Crystal, System, Theory, Remark, Defect-induced initial-state ΔEB(Si 2p) for one atom at a distance of 2.1 Å from the defect center [eV], Defect-induced initial-state ΔEB(Si 2p) for one atom at a distance of 2.2 Å from the defect center [eV], Defect-induced initial-state ΔEB(N 1s) for one atom at a distance of 2.7 Å from the defect center [eV], Defect-induced initial-state ΔEB(N 1s) for one atom at a distance of 2.8 Å from the defect center [eV], "Initial-state ΔBE(N 1s) due to the defect (single atom, lower ΔBE of 2 site types 3.0 Å from defect center) [eV]", "Defect-induced ΔEB(N 1s) (initial state, one atom 3.0 Å from the defect center, higher of 2 distinct values there) [eV]"
SiO2/Si3N4 stack, "N dangling bond (backed by two Si) with Se in place of the N (charge 0; 4.2 Å into the amorphous Si3N4 from the interface; nearest its centre are Se at 0.0 Å, Si at 2.1 Å and Si at 2.2 Å) in a stack", PBEsol on HSE06 geometries, atoms' shifts narrowly missed their lab check; one small model of the interface, -0.11, 0.33, -0.27, -0.12, -0.17, 0.13